compound  symmetry  system  functional  remark  result
interstitial H near the interface of Si3N4 on the polar faces of Al0.25Ga0.75N  -  3.6 Å into the Al0.25Ga0.75N from interface 1, the metal face, (0001), of Al0.25Ga0.75N against Si3N4, bonded to 1 N at charge +1, bonded to 1 Al + 2 Ga at charge -1  r²SCAN  one site in one model; a metastable level in HSE06; the H stays a proton, with its electrons on the stack's own atoms; its depth differs with its charge; the same calculation in HSE06 missed its lab check  transition level above valence band of Al0.25Ga0.75N (0/-1) 1.93 eV
gaseous Ir(CO)3⁻  -  anion of: tricarbonyliridium  ωB97M-V//ωB97X-D3(BJ)  -  ground-state spin multiplicity 1
bare Si(100)-p(2×2) surface with asymmetric dimers  -  one impact of a neutral 50 eV Ar atom, incident at 75° from the normal, on a line that passes 1.56 Å from Si at the top and 1.55 Å from Si 0.7 Å below the top, slab at 0 K, depths below the host's highest atom, negative above it  r2SCAN molecular dynamics  one trajectory, not a mean  distance from the projectile to its nearest atom (at 132.9 fs) 3.83 Å
monoclinic HfO2  -  Cd replacing Hf (Cd(Hf)), net magnetization 0 μB (q = 0), 1 μB (q = -1)  DD-r2SCAN  one charge is never the lowest (negative U)  transition level above valence band (0/-1) 1.72 eV; transition level below conduction band (0/-1) 4.86 eV
gas-phase reaction Ta(NEt2)5 → TaH(NEt2)4 + EtN=CHMe  -  -  ωB97M-V//PBE0-D3(BJ)  not checked against measurements  reaction enthalpy at 298 K 119.3 kJ/mol; Gibbs energy of reaction at 298 K and 1 bar 52 kJ/mol; Gibbs energy of reaction at 500 K and 1 bar 6 kJ/mol; Gibbs energy of reaction at 700 K and 1 bar -39 kJ/mol
gaseous ZrCl4(PH3)  -  name: tetrachloro(phosphine)zirconium  r2SCAN-D4//ωB97X-D3(BJ)  not checked against measurements  vertical ionization energy 9.92 eV; adiabatic ionization energy 9.40 eV; vertical electron affinity 0.93 eV; adiabatic electron affinity 1.44 eV; anion vertical detachment energy 1.80 eV
gas-phase dissociative electron attachment e⁻ + Ru(chd) → Ru⁻ + chd  -  chd: 1,3-cyclohexadiene  B2GP-PLYP-D3(BJ)//ωB97X-D3(BJ)  not checked against measurements; an atom's spin-orbit lowering may be too small  thermochemical threshold energy at 0 K 1.76 eV
reaction Mo(N(CH3)2)4* → Mo(N(CH3)2)3* + N(CH3)2* on Mo(111)  -  -  r2SCAN+rVV10//rev-vdW-DF2  the same calculation in rev-vdW-DF2 missed its lab check  activation barrier from the adsorbed reactant 0.02 eV; energy of the transition state relative to the gas-phase reactant -3.98 eV
amorphous oxide with a metal composition of In:Ga:Zn = 5:1:6  -  O atom (bonded to 2 In and 2 Zn; 3.94 Å from the defect) at interstitial H (charge +1; as a hydroxyl; nearest metals In at 2.6 Å, In at 2.6 Å, In at 2.7 Å, In at 2.8 Å and Zn at 3.5 Å)  LAK on r2SCAN geometries  such values missed their lab check; a learned potential made the glass; includes a lasting rearrangement of the glass  quadrupole coupling C_Q of ¹⁷O -1.17 MHz
amorphous oxide with a metal composition of In:Ga:Zn = 2:2:1  -  In atom (bonded to 6 O at 2.07 to 2.48 Å), pristine structure from quench run 3  LAK on r2SCAN geometries  such values missed their lab check, which had only other elements; a learned potential made the glass  quadrupole coupling C_Q of ¹¹⁵In -276 MHz
TaN  P-6m2  randomly placed C atoms on N sites, 5.9 per 100 lattice sites, or 12% of the N sites  PBEsol  -  shortest distance from C to the nearest C 2.87 Å; shortest distance from C to the nearest N 2.86 Å; shortest distance from C to the nearest Ta 2.20 Å; shortest distance from N to the nearest N 2.85 Å; shortest distance from N to the nearest Ta 2.19 Å; shortest distance from Ta to the nearest Ta 2.84 Å
an isolated pair of neutral Kr and Os atoms  -  lowest electronic state found, head-on collision, by centre-of-mass energy  scalar-relativistic Hartree-Fock  not checked against measurements  distance of closest approach (at 300 eV) 0.942 Å; distance of closest approach (at 1000 eV) 0.693 Å; distance of closest approach (at 3000 eV) 0.511 Å
gaseous ZrI3⁺  -  singlet, cation of: zirconium triiodide  ωB97X-D3(BJ)  -  zero-point energy 0.065 eV
gas-phase reaction Al(CH2CHCH2)(CH3)2 → Al(CH2CHCH)(CH3) + CH4  -  -  RPBE//PBE0-D3(BJ)  not checked against measurements  reaction enthalpy at 298 K 67.8 kJ/mol
a-In-Ga-O (cation ratio In:Ga = 1:2)  -  Ga atom (bonded to 6 O; 3.54 Å from the defect) at interstitial H (charge +1; as a hydroxyl; nearest metals Ga at 2.5 Å, Ga at 2.5 Å, Ga at 2.7 Å, Ga at 3.3 Å and Ga at 3.5 Å)  LAK on r2SCAN geometries  such values missed their lab check; a learned potential made the glass  quadrupole coupling C_Q of ⁷¹Ga -17.4 MHz
a-SiO2 with a surface OH coverage of 4.1 per nm²  -  diethylzinc adsorbed on a full inhibitor layer of (dimethylamino)trimethylsilane (bound by SiMe3(NMe2) + H* → SiC3H9* + C2H7N; 2.8 per nm²), less one molecule per cell,, 1.45 nm² surface unit cell, gas-phase pressure of 10 Pa  transition-state theory on optB88-vdW//r2SCAN+rVV10  not checked against measurements; one patch of a glass that a learned potential made; the slab has a lower form; with estimated vibrations  log10 of the equilibrium fractional coverage by the intact molecule, ignoring reactions (250 °C) -5.1
amorphous InGaZnO4 cooled from the melt at 3 K/ps  -  In atom (bonded to 5 O at 2.11 to 2.18 Å), pristine structure from quench run 3  LAK on r2SCAN geometries  such values missed their lab check, which had only other elements; a learned potential made the glass  quadrupole coupling C_Q of ¹¹⁵In -124 MHz
aqueous cleavage of the Si-Si bond of SiH-Si at a corner of a ten-atom cage cut from silicon and capped with H, as on a (111) face (a cluster model of silicon) by F⁻  -  3 additional explicit water molecules, 1 M etchant, associative mechanism  ωB97M-V/SMD//B3LYP-D4  this method missed its lab check  Gibbs energy of the product complex relative to the separated reactants (25 °C) -6.6 kJ/mol
gas-phase reaction Li(triaz) → Li + triaz  -  triaz: 1,3-diisopropyltriazenido  a collision-limit estimate on CCSD(T)//PBE0-D3(BJ)  not checked against measurements; the program warned about an electronic state  log10 of an upper bound on the high-pressure rate constant in s⁻¹ (200 °C) -26.9; log10 of an upper bound on the high-pressure rate constant in s⁻¹ (300 °C) -19.2; log10 of an upper bound on the high-pressure rate constant in s⁻¹ (400 °C) -13.9
β-SiC  -  Sc replacing C (Sc(C)), charge state +3, off-site Sc (interstitial–vacancy-like), free-carrier scattering neglected, defect concentration 1×10²⁰ cm⁻³  HSE06 (partly with r2SCAN force constants) + T-matrix and Boltzmann transport  the same calculation in r2SCAN missed its lab check on dopants that give free carriers; the defect's scattering is probably a little low; from a small supercell, whose images affect the defect strongly; rough, as an atom is too loosely held to be harmonic  mean phonon-defect scattering rate (2 THz) 2.4 ns⁻¹; mean phonon-defect scattering rate (3 THz) 5.2 ns⁻¹; mean phonon-defect scattering rate (4 THz) 68 ns⁻¹; mean phonon-defect scattering rate (6 THz) 150 ns⁻¹; mean phonon-defect scattering rate (8 THz) 220 ns⁻¹; mean phonon-defect scattering rate (12 THz) 170 ns⁻¹
aqueous conversion of [Co(NH3)3(H2O)3]²⁺ (octahedral, quartet) to [Co(NH3)3(H2O)3]²⁺ (octahedral, doublet)  -  -  PBE0-D3(BJ)/SMD//B3LYP-D4 with no outer waters  not checked against measurements  standard Gibbs energy change at 25 °C 46.4 kJ/mol
the gas-phase dissociative ionization e⁻ + GaMe(OMe)2 → GaMe(OMe) + OCH3⁺ (rearranged) + 2 e⁻  -  -  r2SCAN-D4//ωB97X-D3(BJ)  not checked against measurements  thermochemical threshold energy at 0 K 11.04 eV
gaseous CdI2  -  name: cadmium diiodide  binary-encounter-Bethe (BEB) theory on Hartree-Fock orbitals with an ωB97M-V threshold  not checked against measurements  total electron-impact ionization cross section at 70 eV 14.2 Å²; total electron-impact ionization cross section at 100 eV 13.2 Å²; total electron-impact ionization cross section at 200 eV 9.91 Å²; total electron-impact ionization cross section at 500 eV 5.69 Å²; total electron-impact ionization cross section at 1000 eV 3.43 Å²
the reaction Ru(tmm)(CO)3(g) + 11 H2O(g) → Ru(s) + 7 CO2(g) + 14 H2(g)  -  tmm: trimethylenemethane  RPBE//rev-vdW-DF2  this method missed its lab check, putting depositions too far uphill  electronic reaction energy 3.33 eV; reaction free energy with each gas at 1 bar (200 °C) -3.52 eV; reaction free energy with each gas at 1 bar (300 °C) -4.44 eV; reaction free energy with each gas at 1 bar (400 °C) -5.40 eV